Crystal, System, Theory, Remark, Quadrupole coupling C_Q of ¹⁷O [MHz]
melt-quenched amorphous InGaZnO4 (quench rate 3 K/ps), "O atom (bonded to 1 In and 2 Zn; 2.99 Å from the defect) at interstitial H (charge -1; as H on metal; nearest metals Zn at 1.8 Å, In at 2.0 Å, In at 2.4 Å, Ga at 2.7 Å and Ga at 2.7 Å)", LAK on r²SCAN geometries, such values missed their lab check; a learned potential made the glass; usually not the lowest form at this charge, 3.27